DFT results

ordered GaP$_{0.5}$Sb$_{0.25}$As$_{0.25}$ in Pm, 2/2 SL by DFT-PBEsol (remark: doubtful: the gap is so narrow that the bands may be inverted) -> hole effective mass (harmonic mean over directions) 0.127 m_e
RhAl$_2$Cu$_2$ in P4/m, 1/1 SL by DFT-PBEsol -> formation energy per atom -0.44 eV/atom
Ta$_6$RhSb in Pm$\bar{3}$, 1/1 SL by MACE-MPA-0 (machine-learned potential) -> cell volume per atom 17.7 A^3/atom
ordered In$_{0.5}$Ga$_{0.25}$Al$_{0.25}$Sb$_{0.5}$As$_{0.5}$ in Cm, 2/2 SL by DFT (LDA) -> cell volume per atom 28.0 A^3/atom
ordered Mg$_{0.5}$Cd$_{0.5}$Te$_{0.5}$Se$_{0.5}$ in Cm, 4/4 SL by AM05 -> density of states N(E) averaged over approximately E$_F$ ± 0.4 eV 0.169 states/eV per atom
BMoO4 in No. 82 by rSCAN -> max. atomic spin moment m$_s$ 0.816 μB
HfNbSe$_2$Te$_2$ in P3m1 by DFT (LDA) -> formation energy per atom -0.83 eV/atom
ordered KTa$_{0.5}$Nb$_{0.5}$O$_3$ in R3m, 2/2 SL by hybrid DFT (HSE06) -> cell volume per atom 12.8 A^3/atom
ordered CuAsSe$_{0.5}$S$_{0.5}$ in Pmc2$_1$, 1/1 SL by DFT-PBEsol -> density of states N(E) averaged over approximately E$_F$ ± 0.4 eV 0.133 states/eV per atom
ordered BaZr$_{0.5}$Ti$_{0.5}$O$_3$ in P4mm, 2/2 SL by DFT-PBEsol -> average electron effective mass 0.66 m_e
VIr$_2$ in C2/m by DFT-PBEsol -> formation energy per atom -0.42 eV/atom
ordered Si$_{0.5}$Ge$_{0.5}$S$_2$ in P2$_1$ by r2SCAN+D3(BJ) -> cell volume per atom 23.6 A^3/atom